Computed values

W3MoS8 (Imm2, orthorhombic) ((010)-plane biaxial strain: -2%) was studied in DFT (LDA), where its directionally averaged hole effective mass (harmonic mean) equals 0.787 mₑ.
Within GLLB-SC, SiGe (P-6m2, hexagonal) ((10-10)-plane biaxial strain: +0.75%) is found to have a directionally averaged hole effective mass (harmonic mean) of 0.195 mₑ.
wurtzite ZnTe (P63mc, hexagonal) ((11-20)-plane biaxial strain: -1.5%) was studied in TASK, where its directionally averaged hole effective mass (harmonic mean) equals 0.365 mₑ. Experimentally, unstrained ZnTe (F-43m) has a hole mass of 0.68 m_e.
KIBr (Cm, monoclinic) was studied in DFT (PBEsol) (remark: doubtful), where its directionally averaged hole effective mass (harmonic mean) equals 0.264 mₑ.